Simulation summary

r2SCAN predicts that Ba₂H₅NiPd [I4mm, No. 107] has a volume of 13.6 Å³ per atom.

r2SCAN+rVV10 gives BiTe₃Y [R3m, No. 160] a volume of 34.5 Å³ per atom.

r2SCAN+rVV10 predicts that F₆NaRb₂Tl [Fm3̄m, No. 225] has a volume of 16.6 Å³ per atom.

vdW-DF-cx predicts that AgAu₃Br₄ [P222, No. 16] has a volume of 25.7 Å³ per atom.

PBE predicts that CaCuHPd₂ [P4/mmm, No. 123] has a volume of 14.0 Å³ per atom.

r2SCAN predicts that AlIrLiPt [R3m, No. 160] has a volume of 12.9 Å³ per atom.

r2SCAN+rVV10 predicts that Li2SnTe2 [P-3m1] has a volume of 26.6 Å³ per atom.

HSE06 gives GaO₄Sb [P2₁/c, No. 14] a volume of 10.8 Å³ per atom.

r2SCAN+rVV10 predicts that CdGeLi₂Te₄ [I4̄, No. 82] has a volume of 31.1 Å³ per atom.

r2SCAN+rVV10 gives BaHfLiNO₂ [Cmcm, No. 63] a volume of 13.4 Å³ per atom.

r2SCAN predicts that Ba₂O₅Sc₂ [Pbam, No. 55] has a volume of 15.7 Å³ per atom.

r2SCAN gives NaPdSn [Pnma, No. 62] a volume of 21.8 Å³ per atom.